Q: What does DFT-LDA give for BaRuGa6 [P4/mmm] (remark: doubtful: it includes the strain energy of another functional's geometry)?
A: The formation energy is -0.34 eV/atom.

Q: What does GGA-PBEsol give for tetragonal yttrium manganese chromium silicide (Y2Mn3CrSi4) [P-4m2, No. 115]?
A: The formation energy is -0.61 eV/atom.

Q: What does r²SCAN give for CdGa4P4Se [R3m]?
A: The formation energy is -0.52 eV/atom.

Task: estimate the LAK result for orthorhombic BaAu2SiSe4 [I222, No. 23].
Answer: formation energy -0.89 eV/atom